DFT results

Calculations on trigonal HfTi2C3 in P3m1 with DFT-r2SCAN yield a density of states within about 0.4 eV of the Fermi level of 0.117 states/eV per atom.
Calculations on monoclinic In6SbPTe4 in C2/m with DFT-r2SCAN (remark: without LO-TO splitting) yield a highest zone-center phonon of 197 cm⁻¹.
With MS2, we obtain for K2GaH5 in P4/mmm a hole mass (harmonic mean over directions) of 0.794 m_e.
Calculations on monoclinic SrTaO2 in C2/m with vdW-DF-C09 yield a density of states within about 0.4 eV of the Fermi level of 0.500 states/eV per atom.
With CHGNet 0.3.0 (machine-learned potential), we obtain for monoclinic AuAg2 in C2/m (-0.75% biaxial strain in the (001) plane) a lowest optical phonon at the zone centre (negative if imaginary) of 41.44 cm⁻¹.
With PET-MAD-S 1.6 (machine-learned potential), we obtain for TiRuRhIn in F-43m a shear modulus (Hill average) of 88.79 GPa, a Young's modulus (Hill average) of 231.4 GPa, an elastic constant C11 of 304.2 GPa, an elastic constant C12 of 141.4 GPa, an elastic constant C44 of 94.10 GPa and a Poisson's ratio (Hill average) of 0.303.
Calculations on monoclinic ordered ZnS0.25Se0.75 in Cm (-0.5% biaxial strain in the (001) plane) with GLLB-SC yield a computed smallest direct gap of 2.492 eV.
Calculations on D022 VNi3 in I4/mmm (-1.5% biaxial strain in the (001) plane) with MEAM (force field) yield a lowest optical phonon at the zone centre (negative if imaginary) of 49.34 cm⁻¹.